KH3F4 (space group R-3c) by AFQMC on cohesion (with the RPA's size correction) → AFQMC atomization energy per atom 3.51 eV/atom, relative correlation contribution to the cohesive energy 31 %
ThCr2Si2-type Cu₂BaS₂ by AFQMC on cohesion (with the RPA's size correction) → AFQMC atomization energy per atom 4.20 eV/atom, relative correlation contribution to the cohesive energy 45 %
Ba₂AsCl (space group R-3m, no. 166) by AFQMC on cohesion (with the RPA's size correction) → AFQMC atomization energy per atom 3.98 eV/atom, relative correlation contribution to the cohesive energy 32 %
ordered In₀.₅Ga₀.₅N (space group I-42d, no. 122) by AFQMC on cohesion (with the RPA's size correction) → AFQMC atomization energy per atom 4.17 eV/atom, relative correlation contribution to the cohesive energy 52 %
magnesium tetraphosphide (space group P2₁/c, no. 14) by AFQMC on cohesion (with the RPA's size correction) → AFQMC atomization energy per atom 3.53 eV/atom, relative correlation contribution to the cohesive energy 54 %
NaSbBr6 (space group R-3) by AFQMC on cohesion (with the RPA's size correction) → AFQMC atomization energy per atom 2.31 eV/atom, relative correlation contribution to the cohesive energy 53 %
calcium magnesium silicide (space group Pnma, no. 62) by AFQMC on cohesion (with the RPA's size correction) → AFQMC atomization energy per atom 3.02 eV/atom, relative correlation contribution to the cohesive energy 41 %
AlKSiO₄ (space group I-4, no. 82) by AFQMC on cohesion (with the RPA's size correction) → AFQMC atomization energy per atom 5.93 eV/atom, relative correlation contribution to the cohesive energy 29 %
thallium borohydride (space group F-43m, no. 216) by AFQMC on cohesion (with the RPA's size correction) → AFQMC atomization energy per atom 3.03 eV/atom, relative correlation contribution to the cohesive energy 27 %
3C-SiC (space group F-43m) by AFQMC on cohesion (with the RPA's size correction) → AFQMC atomization energy per atom 6.47 eV/atom, relative correlation contribution to the cohesive energy 31 %; vs measured: cohesive energy = 6.34 eV per atom (β (cubic))
Mg₂SrN₂ (space group P-3m1, no. 164) by AFQMC on cohesion (with the RPA's size correction) → AFQMC atomization energy per atom 3.78 eV/atom, relative correlation contribution to the cohesive energy 48 %
calcium fluoride (space group Fm-3m, no. 225) by AFQMC on cohesion (with the RPA's size correction) → AFQMC atomization energy per atom 5.45 eV/atom, relative correlation contribution to the cohesive energy 23 %; vs measured: cohesive energy = 5.36 eV per atom (heats of formation)